Simulation summary

scalar-relativistic PBE0 run on an isolated pair of neutral Li and Zr atoms, lowest electronic state found, relative to the separate atoms (remark: not checked against measurements) finished: energy relative to the separated atoms at R = 2.4 Å = -0.620 eV
scalar-relativistic ωB97M-V run on isolated neutral P–S diatomic system, lowest-energy state found, with respect to the isolated atoms (remark: not checked against measurements) finished: energy relative to the separated atoms at R = 0.4 Å = 1160.0 eV, energy relative to the separated atoms at R = 0.45 Å = 841.7 eV, energy relative to the separated atoms at R = 0.5 Å = 621.6 eV, energy relative to the separated atoms at R = 0.6 Å = 361.0 eV, energy relative to the separated atoms at R = 0.7 Å = 225.7 eV, energy relative to the separated atoms at R = 0.8 Å = 149.0 eV
scalar-relativistic PBE0 run on isolated neutral Si–Ca diatomic system, lowest-energy state found, with respect to the isolated atoms (remark: not checked against measurements) finished: energy relative to the separated atoms at R = 1 Å = 80.42 eV, energy relative to the separated atoms at R = 1.1 Å = 51.89 eV, energy relative to the separated atoms at R = 1.2 Å = 33.64 eV, energy relative to the separated atoms at R = 1.3 Å = 22.08 eV, energy relative to the separated atoms at R = 1.4 Å = 14.72 eV, energy relative to the separated atoms at R = 1.5 Å = 9.966 eV
scalar-relativistic LDA run on isolated neutral N–Hg diatomic system, lowest-energy state found, with respect to the isolated atoms (remark: not checked against measurements) finished: energy relative to the separated atoms at R = 1.8 Å = 0.421 eV, energy relative to the separated atoms at R = 2 Å = -0.196 eV, energy relative to the separated atoms at R = 2.2 Å = -0.385 eV, energy relative to the separated atoms at R = 2.4 Å = -0.378 eV
scalar-relativistic r2SCAN run on an isolated pair of neutral V and Cs atoms, lowest electronic state found, relative to the separate atoms (remark: not checked against measurements; r2SCAN's free V atom has a configuration that isn't the lowest in CCSD(T)) finished: energy relative to the separated atoms at R = 1.6 Å = 16.43 eV, energy relative to the separated atoms at R = 1.8 Å = 7.303 eV, energy relative to the separated atoms at R = 2 Å = 3.020 eV, energy relative to the separated atoms at R = 2.2 Å = 0.935 eV, energy relative to the separated atoms at R = 2.4 Å = 0.044 eV, energy relative to the separated atoms at R = 2.6 Å = -0.306 eV
scalar-relativistic Hartree-Fock run on isolated neutral Be–Os diatomic system, lowest-energy state found, with respect to the isolated atoms (remark: not checked against measurements) finished: energy relative to the separated atoms at R = 0.15 Å = 8885.2 eV, energy relative to the separated atoms at R = 0.2 Å = 4893.2 eV, energy relative to the separated atoms at R = 0.25 Å = 2980.4 eV, energy relative to the separated atoms at R = 0.3 Å = 1951.8 eV, energy relative to the separated atoms at R = 0.35 Å = 1332.2 eV, energy relative to the separated atoms at R = 0.4 Å = 931.7 eV
scalar-relativistic Hartree-Fock run on isolated neutral V–Ta diatomic system, lowest-energy state found, with respect to the isolated atoms (remark: not checked against measurements) finished: energy relative to the separated atoms at R = 0.3 Å = 9355.7 eV, energy relative to the separated atoms at R = 0.35 Å = 6229.9 eV, energy relative to the separated atoms at R = 0.4 Å = 4239.0 eV, energy relative to the separated atoms at R = 0.45 Å = 2948.1 eV, energy relative to the separated atoms at R = 0.5 Å = 2104.3 eV, energy relative to the separated atoms at R = 0.6 Å = 1143.3 eV
scalar-relativistic LDA run on isolated neutral Cr–Os diatomic system, lowest-energy state found, with respect to the isolated atoms (remark: not checked against measurements) finished: energy relative to the separated atoms at R = 0.3 Å = 10063.5 eV, energy relative to the separated atoms at R = 0.35 Å = 6694.6 eV, energy relative to the separated atoms at R = 0.4 Å = 4546.5 eV, energy relative to the separated atoms at R = 0.45 Å = 3171.7 eV, energy relative to the separated atoms at R = 0.5 Å = 2274.4 eV, energy relative to the separated atoms at R = 0.6 Å = 1234.8 eV
scalar-relativistic MP2 run on isolated neutral Si–Ag diatomic system, lowest-energy state found, with respect to the isolated atoms (remark: not checked against measurements) finished: energy relative to the separated atoms at R = 0.2 Å = 11691.5 eV, energy relative to the separated atoms at R = 0.25 Å = 7179.7 eV, energy relative to the separated atoms at R = 0.3 Å = 4749.2 eV, energy relative to the separated atoms at R = 0.35 Å = 3311.3 eV, energy relative to the separated atoms at R = 0.4 Å = 2339.2 eV, energy relative to the separated atoms at R = 0.45 Å = 1673.9 eV
scalar-relativistic MP2 run on isolated neutral Sr–In diatomic system, lowest-energy state found, with respect to the isolated atoms (remark: not checked against measurements) finished: energy relative to the separated atoms at R = 2.6 Å = 0.688 eV, energy relative to the separated atoms at R = 2.8 Å = 0.293 eV
scalar-relativistic ωB97M-V run on an isolated pair of neutral Ca and Fe atoms, lowest electronic state found, relative to the separate atoms (remark: not checked against measurements) finished: energy relative to the separated atoms at R = 0.5 Å = 992.6 eV, energy relative to the separated atoms at R = 0.6 Å = 531.6 eV, energy relative to the separated atoms at R = 0.7 Å = 287.2 eV, energy relative to the separated atoms at R = 0.8 Å = 163.8 eV, energy relative to the separated atoms at R = 0.9 Å = 97.94 eV, energy relative to the separated atoms at R = 1 Å = 60.53 eV
scalar-relativistic MP2 run on an isolated pair of neutral K and La atoms, lowest electronic state found, relative to the separate atoms (remark: not checked against measurements; less sure, as one determinant describes the pair poorly) finished: energy relative to the separated atoms at R = 0.4 Å = 3342.8 eV
scalar-relativistic LDA run on an isolated pair of neutral Sn and Sb atoms, lowest electronic state found, relative to the separate atoms (remark: not checked against measurements) finished: energy relative to the separated atoms at R = 1.4 Å = 48.44 eV, energy relative to the separated atoms at R = 1.5 Å = 31.05 eV, energy relative to the separated atoms at R = 1.6 Å = 19.45 eV, energy relative to the separated atoms at R = 1.8 Å = 6.266 eV, energy relative to the separated atoms at R = 2 Å = 0.211 eV, energy relative to the separated atoms at R = 2.2 Å = -2.363 eV
scalar-relativistic MP2 run on isolated neutral As–Re diatomic system, lowest-energy state found, with respect to the isolated atoms (remark: not checked against measurements) finished: energy relative to the separated atoms at R = 0.6 Å = 1533.2 eV, energy relative to the separated atoms at R = 0.7 Å = 844.5 eV, energy relative to the separated atoms at R = 0.8 Å = 495.9 eV, energy relative to the separated atoms at R = 0.9 Å = 304.0 eV
scalar-relativistic CCSD(T) run on an isolated pair of neutral O and Ga atoms, lowest electronic state found, relative to the separate atoms (remark: not checked against measurements) finished: energy relative to the separated atoms at R = 0.45 Å = 671.1 eV, energy relative to the separated atoms at R = 0.5 Å = 482.9 eV, energy relative to the separated atoms at R = 0.6 Å = 266.5 eV, energy relative to the separated atoms at R = 0.7 Å = 156.9 eV, energy relative to the separated atoms at R = 0.8 Å = 94.95 eV, energy relative to the separated atoms at R = 0.9 Å = 56.19 eV
scalar-relativistic Hartree-Fock run on isolated neutral C–Na diatomic system, lowest-energy state found, with respect to the isolated atoms (remark: not checked against measurements) finished: energy relative to the separated atoms at R = 0.3 Å = 742.8 eV, energy relative to the separated atoms at R = 0.35 Å = 526.8 eV, energy relative to the separated atoms at R = 0.4 Å = 377.5 eV, energy relative to the separated atoms at R = 0.45 Å = 273.7 eV, energy relative to the separated atoms at R = 0.5 Å = 201.0 eV, energy relative to the separated atoms at R = 0.6 Å = 112.8 eV